Computed values

| crystal | system | theory | remark | result |
|---|---|---|---|---|
| aqueous cleavage of the As-O bond of As(OH)2-OAs(OH)2 (a cluster model of the native oxide of a III-V compound of As) by OH⁻ | explicit solvation by 3 further H2O, 1 mol dm⁻³ etchant, by an associative mechanism | r2SCAN-D4/SMD//B3LYP-D4 | this method missed its lab check; the change with temperature is unreliable | log₁₀(k_TST/s⁻¹) per bond (80 °C, [etchant] = 1 M) 5.9 |
| post-reaction complex for the gas-phase ligand metathesis RuOF4 + Al(CH3)2Cl → RuOClF3 + Al(CH3)2F | singlet spin state | ωB97X-D3(BJ) | - | ΔS(298 K, 1 bar) relative to separated reactants -179.7 J/(mol K); r(F–Al) for the extra bond linking the two reactants 1.85 Å; Mayer bond order (MBO) of the additional F–Al bond linking the reactants 0.50; r(O–Cl) for the extra bond linking the two reactants 3.03 Å; Mayer bond order (MBO) of the additional O–Cl bond linking the reactants 0.15; Hirshfeld partial charge summed over the first reactant's atoms -0.05 e |
| non-crystalline In–Ga–Zn oxide with [In]:[Ga]:[Zn] = 1:3:2 | O atom (bonded to 1 In and 2 Ga; 3.06 Å from the defect) at an O vacancy holding two H (charge 0; as two H on metals; the missing O was bonded to 1 Ga and 3 Zn; nearest metals Zn at 1.7 Å, Zn at 2.0 Å, Ga at 2.3 Å, Zn at 2.9 Å and Ga at 3.2 Å) | r2SCAN meta-GGA | not checked against measurements; a learned potential made the glass; with the core hole its sign may differ | O 1s BE shift (initial state only) vs. mean O BE of the defect-free film -0.41 eV; change in the atom's initial-state O 1s binding energy on introducing the defect -0.90 eV |
| β-phase Si3N4 (0001) surface with areal densities of 6.0 NH2/nm² and 6.0 NH/nm² | band of the symmetric C-H stretch of CH2 bonded to two C (one mode per cell) at the reacting site after the step N-H* + Ru(EtCp)(dmpd) → N-Ru(EtCp)* + Hdmpd (dmpd = 2,4-dimethylpentadienyl), simulation cell of 1.5 nm² | rev-vdW-DF2 | the product may have lower forms | mean bond distance of the stretching bonds 1.108 Å |